* VAl<sub>2</sub>Cl<sub>8</sub> in C2/c: HSE06+D3(BJ) calculated widest DOS gap near the Fermi level E<sub>F</sub> 4.572 eV, calculated energy gap between occupied and unoccupied states 4.572 eV, max. atomic spin moment m<sub>s</sub> 2.662 μ_B
* Cs2SeF2Cl4 in I4/mmm, S substituting for Cl, 1 in 16: r2SCAN+D3(BJ) calculated widest DOS gap near the Fermi level E<sub>F</sub> 1.881 eV, calculated energy gap between occupied and unoccupied states 0.507 eV
* LN-type zinc metatitanate, Pt<sub>Zn</sub>, 1 of 8 replaced: HSE06 calculated widest DOS gap near the Fermi level E<sub>F</sub> 2.682 eV, calculated energy gap between occupied and unoccupied states 2.682 eV [experimental value: undoped ZnTiO3 (R-3): band gap 3.1 eV]
* Y<sub>2</sub>Sc<sub>5</sub>GaN<sub>8</sub> in C222, V<sub>N</sub><sup>0</sup> (next to 1 Ga, 4 Sc and 1 Y), 32-atom supercell: HSE06 calculated widest DOS gap near the Fermi level E<sub>F</sub> 0.768 eV, calculated energy gap between occupied and unoccupied states 0.000 eV